First-principles data

We ran WC on Br2NaRb (P4/mmm, no. 123) (remark: doubtful: it includes the strain energy of another functional's geometry) and found that its alloy formation enthalpy from the Fm-3m parent compounds NaBr and RbBr is 71.56 meV/atom.
When Br4NaRb3 (Pm-3m, no. 221) is calculated with DFT (LDA) (remark: doubtful: the cell and its end members may not have kept one structure), the alloy formation enthalpy from the Fm-3m parent compounds NaBr and RbBr is 51.71 meV/atom.
When Br4Na3Rb (Pm-3m, no. 221) is calculated with WC (remark: doubtful: it includes the strain energy of another functional's geometry), the alloy formation enthalpy from the Fm-3m parent compounds NaBr and RbBr is 66.30 meV/atom.